First-principles data

At the r2SCAN level, an O atom (bonded to 1 Ga and 2 Zn; 1.99 Å from the defect) at an O vacancy holding two H (charge +2; as one H on metal and a hydroxyl; the missing O was bonded to 2 In, 1 Ga and 1 Zn; nearest metals Ga at 1.7 Å, Zn at 2.2 Å, In at 2.3 Å, In at 2.3 Å and In at 3.7 Å) in amorphous InGaZnO4 (cooled at 270 K/ps) (remark: such values missed their lab check; a learned potential made the glass) shows a quadrupole coupling C_Q of ¹⁷O of 4.52 MHz and a field-gradient asymmetry η of 0.73.
At the LAK on r2SCAN geometries level, an O atom (of a hydroxyl; neighbours Ga at 1.89 Å (which has 4 O), Zn at 1.96 Å (4 O); H at 0.988 Å; 0.99 Å from the defect) at interstitial H (charge +1; as a hydroxyl; nearest metals Ga at 2.3 Å, Zn at 2.6 Å, Ga at 2.7 Å, Zn at 2.9 Å and Zn at 3.1 Å) in a-GaZnO (Ga:Zn = 1:5) (remark: such values missed their lab check; a learned potential made the glass) shows a quadrupole coupling C_Q of ¹⁷O of -5.79 MHz and a field-gradient asymmetry η of 0.76.
According to HSE06 on r2SCAN geometries, an O atom (bonded to 3 Ga at 1.85 to 1.96 Å) in a-InGaO (In:Ga = 1:2) (defect-free, quenched sample 2) (remark: such values missed their lab check; a learned potential made the glass) has a quadrupole coupling C_Q of ¹⁷O of 5.06 MHz.
According to r2SCAN with semicore states, an O atom (bonded to 1 In and 2 Ga at 1.82 to 2.24 Å) in amorphous InGaZnO_x (In/Ga/Zn molar ratio 2/2/1) (defect-free, quenched sample 2) (remark: such values missed their lab check; a learned potential made the glass) has a quadrupole coupling C_Q of ¹⁷O of 4.52 MHz.
According to r2SCAN, an O atom (bonded to 2 In and 1 Zn; 3.72 Å from the defect) at interstitial H (charge -1; as a hydroxyl; nearest metals Zn at 2.3 Å, Ga at 2.4 Å, In at 2.6 Å, In at 2.6 Å and In at 2.9 Å) in amorphous InGaZnO_x (In/Ga/Zn molar ratio 10/1/1) (remark: such values missed their lab check; a learned potential made the glass; it may ionize in a larger cell; metals trap two of the electrons, and in HSE06 such forms are almost never as stable as charge +1; includes a lasting rearrangement of the glass) has a quadrupole coupling C_Q of ¹⁷O of 5.56 MHz and a field-gradient asymmetry η of 0.22.
According to LAK on r2SCAN geometries, an O atom (bonded to 2 In and 1 Ga; 2.87 Å from the defect) at interstitial H (charge +1; as a hydroxyl; nearest metals Ga at 2.3 Å, Zn at 2.5 Å, In at 2.7 Å, Ga at 2.7 Å and Zn at 2.8 Å) in amorphous InGaZnO_x (In/Ga/Zn molar ratio 2/1/1) (remark: such values missed their lab check; a learned potential made the glass) has a quadrupole coupling C_Q of ¹⁷O of 4.99 MHz.
At the r2SCAN level, an O atom (bonded to 3 Ga; 3.08 Å from the defect) at an O vacancy holding one H (charge +1; as H on metal; the missing O was bonded to 3 Ga; nearest metals Ga at 1.8 Å, Ga at 2.0 Å, Ga at 2.0 Å, Zn at 3.2 Å and Ga at 3.4 Å) in a-GaZnO (Ga:Zn = 5:1) (remark: such values missed their lab check; a learned potential made the glass; includes a lasting rearrangement of the glass) shows a quadrupole coupling C_Q of ¹⁷O of 5.40 MHz and a field-gradient asymmetry η of 0.69.
According to LAK on r2SCAN geometries, an O atom (bonded to 1 In, 1 Ga and 2 Zn; 2.89 Å from the defect) at an O vacancy (charge +2; the missing O was bonded to 1 In, 1 Ga and 1 Zn; nearest metals In at 2.3 Å, Zn at 2.5 Å, Ga at 2.7 Å, In at 3.4 Å and In at 3.5 Å) in amorphous In-Ga-Zn oxide (In:Ga:Zn = 1:1:4) (remark: such values missed their lab check; a learned potential made the glass; the sign means little, as η is near 1) has a quadrupole coupling C_Q of ¹⁷O of 2.79 MHz.